o-hafnium oxide in Pca21, no. 29, Ti_Hf-O_i pair, charge -1, spin 1/2, about C1 symmetry / r2SCAN on HSE06 geometries (remark: this charge is never the stable one; the electron may be partly the host's own) / sum of Hf atomic spin populations -0.01 electrons / sum of O atomic spin populations 1.02 electrons / sum of Ti atomic spin populations -0.01 electrons
HfZrO4 in Pc, W on Hf's site, polar orthorhombic phase, Hf and Zr in alternate (001) planes, charge -1, spin 3/2, about C1 symmetry / PBEsol on HSE06 geometries / sum of Hf atomic spin populations 0.07 electrons / sum of O atomic spin populations 0.70 electrons / sum of W atomic spin populations 1.98 electrons / sum of Zr atomic spin populations 0.25 electrons